Calculated properties

According to G0W0 from r²SCAN (with r²SCAN's spin-orbit coupling added), rock salt calcium telluride [Fm-3m] has a computed spin-orbit-corrected G0W0 minimum direct gap of 4.14 eV and a computed E<sub>g</sub>,dir − E<sub>g</sub> (G0W0+SOC) of 1.23 eV. At the G0W0 from r²SCAN (with r²SCAN's spin-orbit coupling added) level, monoclinic Ga<sub>2</sub>Si<sub>2</sub>O<sub>7</sub> [P2<sub>1</sub>/c] shows a computed spin-orbit-corrected G0W0 minimum direct gap of 7.17 eV and a computed E<sub>g</sub>,dir − E<sub>g</sub> (G0W0+SOC) of 0.11 eV. At the G0W0 from r²SCAN (with r²SCAN's spin-orbit coupling added) level, monoclinic Cd<sub>2</sub>ZnTe<sub>3</sub> [Cc] shows a computed spin-orbit-corrected G0W0 minimum direct gap of 1.72 eV and a computed E<sub>g</sub>,dir − E<sub>g</sub> (G0W0+SOC) of 0.00 eV. At the G0W0 from r²SCAN level, MgSiO3 [Pm-3m] shows a computed spin-orbit-corrected G0W0 minimum direct gap of 7.30 eV and a computed E<sub>g</sub>,dir − E<sub>g</sub> (G0W0+SOC) of 1.55 eV. At the G0W0 from r²SCAN (with r²SCAN's spin-orbit coupling added) level, Zn2OS [I-42d] shows a computed spin-orbit-corrected G0W0 minimum direct gap of 2.85 eV and a computed E<sub>g</sub>,dir − E<sub>g</sub> (G0W0+SOC) of 0.00 eV. At the G0W0 from r²SCAN (with r²SCAN's spin-orbit coupling added) level, 4H-zinc sulfide [P6<sub>3</sub>mc] shows a computed spin-orbit-corrected G0W0 minimum direct gap of 3.70 eV and a computed E<sub>g</sub>,dir − E<sub>g</sub> (G0W0+SOC) of 0.00 eV. According to G0W0 from r²SCAN (with r²SCAN's spin-orbit coupling added), tetragonal MgGa<sub>2</sub>SnN<sub>4</sub> [I-42m] has a computed spin-orbit-corrected G0W0 minimum direct gap of 2.62 eV and a computed E<sub>g</sub>,dir − E<sub>g</sub> (G0W0+SOC) of 0.00 eV. At the G0W0 from r²SCAN (with r²SCAN's spin-orbit coupling added) level, monoclinic BeSiAsP [Cc] shows a computed spin-orbit-corrected G0W0 minimum direct gap of 1.92 eV and a computed E<sub>g</sub>,dir − E<sub>g</sub> (G0W0+SOC) of 0.00 eV. According to G0W0 from r²SCAN (with r²SCAN's spin-orbit coupling added), zinc blende gallium nitride [F-43m] has a computed spin-orbit-corrected G0W0 minimum direct gap of 3.37 eV and a computed E<sub>g</sub>,dir − E<sub>g</sub> (G0W0+SOC) of 0.00 eV. According to G0W0 from r²SCAN (with r²SCAN's spin-orbit coupling added), HgZnSeS [R3m] has a computed spin-orbit-corrected G0W0 minimum direct gap of 0.55 eV and a computed E<sub>g</sub>,dir − E<sub>g</sub> (G0W0+SOC) of 0.00 eV. According to G0W0 from r²SCAN (with r²SCAN's spin-orbit coupling added), tetragonal Cd<sub>2</sub>SnGeP<sub>4</sub> [I-4] has a computed spin-orbit-corrected G0W0 minimum direct gap of 1.37 eV and a computed E<sub>g</sub>,dir − E<sub>g</sub> (G0W0+SOC) of 0.00 eV. At the G0W0 from r²SCAN (with r²SCAN's spin-orbit coupling added) level, MgCd2ZnTe4 [I-4] shows a computed spin-orbit-corrected G0W0 minimum direct gap of 2.25 eV and a computed E<sub>g</sub>,dir − E<sub>g</sub> (G0W0+SOC) of 0.00 eV. According to G0W0 from r²SCAN (with r²SCAN's spin-orbit coupling added), hexagonal ZnWN<sub>2</sub> [P6<sub>3</sub>/mmc] has a computed spin-orbit-corrected G0W0 minimum direct gap of 2.22 eV and a computed E<sub>g</sub>,dir − E<sub>g</sub> (G0W0+SOC) of 1.40 eV. According to G0W0 from r²SCAN (with r²SCAN's spin-orbit coupling added), rhombohedral MgHgTe<sub>2</sub> [R3m] has a computed spin-orbit-corrected G0W0 minimum direct gap of 0.88 eV and a computed E<sub>g</sub>,dir − E<sub>g</sub> (G0W0+SOC) of 0.00 eV. At the G0W0 from r²SCAN (with r²SCAN's spin-orbit coupling added) level, monoclinic Mg<sub>2</sub>CdTe<sub>3</sub> [Cc] shows a computed spin-orbit-corrected G0W0 minimum direct gap of 3.02 eV and a computed E<sub>g</sub>,dir − E<sub>g</sub> (G0W0+SOC) of 0.00 eV. According to G0W0 from r²SCAN (with r²SCAN's spin-orbit coupling added), tetragonal Zn<sub>5</sub>TeSe<sub>4</sub> [I-4m2] has a computed spin-orbit-corrected G0W0 minimum direct gap of 2.22 eV and a computed E<sub>g</sub>,dir − E<sub>g</sub> (G0W0+SOC) of 0.00 eV. According to G0W0 from r²SCAN (with r²SCAN's spin-orbit coupling added), rhombohedral RbLuO<sub>2</sub> [R-3m] has a computed spin-orbit-corrected G0W0 minimum direct gap of 5.65 eV and a computed E<sub>g</sub>,dir − E<sub>g</sub> (G0W0+SOC) of 0.00 eV. At the G0W0 from r²SCAN (with r²SCAN's spin-orbit coupling added) level, rhombohedral Ca<sub>4</sub>TeSe<sub>3</sub> [R3m] shows a computed spin-orbit-corrected G0W0 minimum direct gap of 3.77 eV and a computed E<sub>g</sub>,dir − E<sub>g</sub> (G0W0+SOC) of 0.00 eV. At the G0W0 from r²SCAN (with r²SCAN's spin-orbit coupling added) level, Cs2Mg3SnP4 [Cm] shows a computed spin-orbit-corrected G0W0 minimum direct gap of 1.10 eV and a computed E<sub>g</sub>,dir − E<sub>g</sub> (G0W0+SOC) of 0.00 eV. According to G0W0 from r²SCAN (with r²SCAN's spin-orbit coupling added), paraelectric strontium bismuth tantalate [I4/mmm] has a computed spin-orbit-corrected G0W0 minimum direct gap of 3.67 eV and a computed E<sub>g</sub>,dir − E<sub>g</sub> (G0W0+SOC) of 0.48 eV. According to G0W0 from r²SCAN (with r²SCAN's spin-orbit coupling added), K2HfO3 [P63/mcm] has a computed spin-orbit-corrected G0W0 minimum direct gap of 6.50 eV and a computed E<sub>g</sub>,dir − E<sub>g</sub> (G0W0+SOC) of 0.00 eV. At the G0W0 from r²SCAN (with r²SCAN's spin-orbit coupling added) level, AgZnInTe3 [Cm] shows a computed spin-orbit-corrected G0W0 minimum direct gap of 0.99 eV and a computed E<sub>g</sub>,dir − E<sub>g</sub> (G0W0+SOC) of 0.00 eV. At the G0W0 from r²SCAN level, monoclinic KScSi<sub>2</sub>O<sub>6</sub> [C2/c] shows a computed spin-orbit-corrected G0W0 minimum direct gap of 8.64 eV and a computed E<sub>g</sub>,dir − E<sub>g</sub> (G0W0+SOC) of 0.12 eV. According to G0W0 from r²SCAN, LiPN2 [I-42d] has a computed spin-orbit-corrected G0W0 minimum direct gap of 6.88 eV and a computed E<sub>g</sub>,dir − E<sub>g</sub> (G0W0+SOC) of 0.93 eV. According to G0W0 from r²SCAN (with r²SCAN's spin-orbit coupling added), orthorhombic BaSrZr<sub>2</sub>O<sub>6</sub> [Cmmm] has a computed spin-orbit-corrected G0W0 minimum direct gap of 5.51 eV and a computed E<sub>g</sub>,dir − E<sub>g</sub> (G0W0+SOC) of 0.28 eV. At the G0W0 from r²SCAN level, orthorhombic Mg<sub>2</sub>VN<sub>3</sub> [Cmc2<sub>1</sub>] shows a computed spin-orbit-corrected G0W0 minimum direct gap of 3.71 eV and a computed E<sub>g</sub>,dir − E<sub>g</sub> (G0W0+SOC) of 0.36 eV. At the G0W0 from r²SCAN (with r²SCAN's spin-orbit coupling added) level, orthorhombic GaAl<sub>2</sub>N<sub>3</sub> [Cmc2<sub>1</sub>] shows a computed spin-orbit-corrected G0W0 minimum direct gap of 5.36 eV and a computed E<sub>g</sub>,dir − E<sub>g</sub> (G0W0+SOC) of 0.00 eV. At the G0W0 from r²SCAN (with r²SCAN's spin-orbit coupling added) level, rhombohedral NaNbN<sub>2</sub> [R-3m] shows a computed spin-orbit-corrected G0W0 minimum direct gap of 2.06 eV and a computed E<sub>g</sub>,dir − E<sub>g</sub> (G0W0+SOC) of 0.26 eV. At the G0W0 from r²SCAN (with r²SCAN's spin-orbit coupling added) level, Zn2GeSiP4 [I-4] shows a computed spin-orbit-corrected G0W0 minimum direct gap of 2.16 eV and a computed E<sub>g</sub>,dir − E<sub>g</sub> (G0W0+SOC) of 0.12 eV. According to G0W0 from r²SCAN (with r²SCAN's spin-orbit coupling added), ZnAl2Te4 [I-4] has a computed spin-orbit-corrected G0W0 minimum direct gap of 2.77 eV and a computed E<sub>g</sub>,dir − E<sub>g</sub> (G0W0+SOC) of 0.09 eV. According to G0W0 from r²SCAN (with r²SCAN's spin-orbit coupling added), PbZrO4 [I41/a] has a computed spin-orbit-corrected G0W0 minimum direct gap of 3.09 eV and a computed E<sub>g</sub>,dir − E<sub>g</sub> (G0W0+SOC) of 0.00 eV. At the G0W0 from r²SCAN (with r²SCAN's spin-orbit coupling added) level, GaSbTe [Pnma] shows a computed spin-orbit-corrected G0W0 minimum direct gap of 1.15 eV and a computed E<sub>g</sub>,dir − E<sub>g</sub> (G0W0+SOC) of 0.03 eV.